Computed values

a mean-field microkinetic model on RPBE//rev-vdW-DF2 (worse than guessing on published processes) gives thermal ALD of platinum films on Pt(111) from Pt(CH$_{3}$)$_{2}$(CO)$_{2}$, with HCHO as the second reactant (doses: 10 Pa for 2 s then 100 Pa for 10 s, with 5 s purges) (remark: this model missed its lab check; the model has no sink for the precursor's carbon, so any that stays limits growth; saturation is unsure, as dense layers rebuild the surface; no growth of Pt, with solid C favoured; that may be false, as this functional puts deposition too far uphill) a net growth per cycle (GPC) of Pt at 100 °C of 0.00 atoms/nm², a net growth per cycle (GPC) of Pt at 200 °C of 0.00 atoms/nm², a net growth per cycle (GPC) of Pt at 300 °C of 0.00 atoms/nm² and a net growth per cycle (GPC) of Pt at 400 °C of 0.00 atoms/nm².